Computed values

compound	space group	case	theory	γ_surf [J/m^2]
hafnium indium nitride Hf6In2N	P-3m1, no. 164	(02-21) facet	r²SCAN	1.72
(310)-oriented Ba2 O8 P2 Zn1 surface	C2/m, no. 12	-	r²SCAN	0.48
scandium iridium antimonide Sc6IrSb2	P-62m, no. 189	(11-21) facet	r²SCAN+rVV10	1.37
(11-2)-oriented triclinic rubidium niobate surface	-	-	r²SCAN	0.48
Cu2AlBSe4	I-4	(102) surface	r²SCAN+rVV10	0.60
palladium boride Pd7B3	P63mc, no. 186	(0001) facet	r²SCAN	1.61
(102)-oriented Ge1 Te4 Zn2 surface	I-42m, no. 121	-	r²SCAN+rVV10	0.47
(11-22)-oriented intermetallic LuPt2Cu3 surface	P6/mmm, no. 191	-	r²SCAN+rVV10	2.10